DFT results

CoSi2 (cobalt disilicide) [Fm-3m], Nb_i defect by PBEsol (remark: not checked against measurements) -> formation energy relative to that of Nb's most stable site (extreme Co-rich limit, where a native defect costs no energy) 0.00 eV, formation energy relative to that of Nb's most stable site (extreme Si-rich limit, where a native defect costs no energy) 0.00 eV, formation energy relative to that of Nb's most stable site (chemical potentials midway between their two extremes) 0.00 eV